Computed values

Calculations on the point defect F_N (4-fold site) in Hf2N3Sr [C2/m] (1 in 15) with r²SCAN yield a density of states N(E) averaged over approximately E_F ± 0.4 eV of 0.249 states/eV per atom.

With HSE12s, we obtain for a neutral Ti-on-Ta antisite (site 3 of 3) in Ta3TiC3Si [Cm] (24-atom cell) a density of states N(E) averaged over approximately E_F ± 0.4 eV of 0.254 states/eV per atom.

Calculations on the neutral point defect V_Sn in CGe14Sn [P3m1] (64-atom cell) with GAM yield a density of states N(E) averaged over approximately E_F ± 0.4 eV of 0.170 states/eV per atom.

Calculations on the point defect Ti_Y in CoSiY [P4/nmm] (1 in 8) with r²SCAN yield a density of states N(E) averaged over approximately E_F ± 0.4 eV of 0.709 states/eV per atom.

With r2SCAN+rVV10, we obtain for Co4InS8 [F-43m] a density of states N(E) averaged over approximately E_F ± 0.4 eV of 0.648 states/eV per atom.

Calculations on Ag3CuIn3 [P63/mmc] with HSE06 (remark: doubtful) yield a density of states N(E) averaged over approximately E_F ± 0.4 eV of 0.281 states/eV per atom.

Calculations on a neutral Co vacancy in RuCo2Ni [P4/mmm] (32-atom cell) with PBEsol yield a density of states N(E) averaged over approximately E_F ± 0.4 eV of 1.465 states/eV per atom, a spin polarisation of the electronic states near the Fermi level of -3.59 %, a total magnetization of the cell of 27.02 μB and a max. atomic spin moment m_s of 1.365 μB.

With HSE06, we obtain for the point defect Si_As (site 2 of 4) in Al4As4Ga3N3 [Imm2] (25% Si) (remark: doubtful) a density of states N(E) averaged over approximately E_F ± 0.4 eV of 0.096 states/eV per atom.

With PBEsol, we obtain for a neutral Rh-on-Mn antisite in Hf2MnRh [P4/mmm] (32-atom cell) a density of states N(E) averaged over approximately E_F ± 0.4 eV of 0.524 states/eV per atom.

With r2SCAN+rVV10, we obtain for the neutral point defect V_S in InN2STi4 [P-6m2] (32-atom cell) a density of states N(E) averaged over approximately E_F ± 0.4 eV of 0.547 states/eV per atom.

With r2SCAN+D3(BJ)-ATM+SOC, we obtain for the neutral point defect Sn_i in LaMgSn [P31m] (27-atom cell) a density of states N(E) averaged over approximately E_F ± 0.4 eV of 0.530 states/eV per atom.

With PBEsol, we obtain for the point defect As_P (next to 6 Hf and 3 Os) in HfOsP [P31m] (1 in 9) a density of states N(E) averaged over approximately E_F ± 0.4 eV of 0.447 states/eV per atom.

Calculations on the point defect Ga_Al (site 1 of 2) in Al3Ru4W [I4/mmm] (1 in 12) with HSE06 yield a density of states N(E) averaged over approximately E_F ± 0.4 eV of 0.217 states/eV per atom.

Calculations on Au3Ag2Bi3 [P63/mcm] with r²SCAN yield a density of states N(E) averaged over approximately E_F ± 0.4 eV of 0.370 states/eV per atom.

With PBEsol, we obtain for NS15Sc8Sn4 [I4/mmm] (remark: doubtful: the average over energy may be far from the value at the Fermi level itself, and can even change the other way) a density of states N(E) averaged over approximately E_F ± 0.4 eV of 0.290 states/eV per atom.

Calculations on the point defect Rb_Ba in AuBaGe [P63/mmc] (25% Rb) with r2SCAN+SOC yield a density of states N(E) averaged over approximately E_F ± 0.4 eV of 0.679 states/eV per atom.

With r²SCAN, we obtain for the neutral point defect V_Ti (14-fold site) in AlRu4Ti3 [Pmmm] (32-atom cell) a density of states N(E) averaged over approximately E_F ± 0.4 eV of 0.538 states/eV per atom.

With r2SCAN+D3(BJ)-ATM, we obtain for a neutral Rh vacancy in Ti4Rh3 [R-3] (28-atom cell) a density of states N(E) averaged over approximately E_F ± 0.4 eV of 0.931 states/eV per atom.

Calculations on Cl6NbRb2 [Fm-3m] with r2SCAN+D3(BJ) yield a density of states N(E) averaged over approximately E_F ± 0.4 eV of 0.787 states/eV per atom.

With HSE06, we obtain for the point defect B_O in Ge2La2OY2 [I4/mmm] (1 in 5) (remark: doubtful: the average over energy may be far from the value at the Fermi level itself, and can even change the other way) a density of states N(E) averaged over approximately E_F ± 0.4 eV of 0.541 states/eV per atom.

With LAK, we obtain for PdPtSi4 [Fdd2] (remark: doubtful: the k-mesh, or the interpolation on it, may be too coarse) a density of states N(E) averaged over approximately E_F ± 0.4 eV of 0.315 states/eV per atom.

Calculations on InNi2Sn [Pmm2] with LDA yield a density of states N(E) averaged over approximately E_F ± 0.4 eV of 0.528 states/eV per atom.

With r²SCAN, we obtain for MoP [Pnma] a density of states N(E) averaged over approximately E_F ± 0.4 eV of 0.536 states/eV per atom, a polycrystalline shear modulus in the Voigt-Reuss-Hill approximation of 120.7 GPa, a Hill Young's modulus E_H of 302.0 GPa, a Voigt-Reuss-Hill Poisson ratio ν_VRH of 0.251, a longitudinal sound velocity v_l (polycrystalline) of 7.075 km s⁻¹ and a S-wave velocity of the polycrystalline material of 4.078 km s⁻¹.

With r2SCAN+rVV10, we obtain for CuLaPdY [F-43m] a density of states N(E) averaged over approximately E_F ± 0.4 eV of 0.688 states/eV per atom.

Calculations on the neutral point defect Pd_Cu in CoCu2Pd9 [P4/mmm] (48-atom cell) with PBEsol (remark: not the ground state) yield a density of states N(E) averaged over approximately E_F ± 0.4 eV of 1.224 states/eV per atom, a spin polarisation of the electronic states near the Fermi level of -26.39 % and a max. atomic spin moment m_s of 2.110 μB.

Calculations on the point defect Mo_Ta (site 1 of 4) in C4SiTa4Ti3 [P3m1] (1 in 16) with HSE06 yield a density of states N(E) averaged over approximately E_F ± 0.4 eV of 0.362 states/eV per atom.

With HSE12s, we obtain for a neutral C interstitial in SrMg2In9 [P4/mmm] (24-atom cell) a density of states N(E) averaged over approximately E_F ± 0.4 eV of 0.367 states/eV per atom.

Calculations on the neutral point defect V_Ge (site 1 of 6) in Ge6Si5Sn5 [P3m1] (64-atom cell) with HISS yield a density of states N(E) averaged over approximately E_F ± 0.4 eV of 0.100 states/eV per atom.

With HSE06, we obtain for YSc5Rh3Pd3 [Imm2] a density of states N(E) averaged over approximately E_F ± 0.4 eV of 0.462 states/eV per atom and an alloy formation enthalpy from the Fm-3m parent compounds Sc2RhPd and Y2RhPd of 16.36 meV atom⁻¹.

With HSE12s, we obtain for the point defect Se_Sb in Al2AsSb [C2/m] (1 in 18) a density of states N(E) averaged over approximately E_F ± 0.4 eV of 0.294 states/eV per atom.

With vdW-DF2, we obtain for the point defect Na_Sn in Cu2SnTe3 [Cm] (1 in 5) a density of states N(E) averaged over approximately E_F ± 0.4 eV of 0.370 states/eV per atom.

With PBEsol, we obtain for the point defect Ta_Sc in BaS3Sc2 [P-3m1] (1 in 8) a density of states N(E) averaged over approximately E_F ± 0.4 eV of 0.411 states/eV per atom.